compound & space group & method & remark & energy of mixing from Rb2CrF6 and K2CrF6 in the Fm-3m structure [meV/atom] \\
\hline
KRbCrF$_6$ & F$\bar{4}$3m, #216 & PBE+U & doubtful: it includes the strain energy of another functional's geometry & 3.222 \\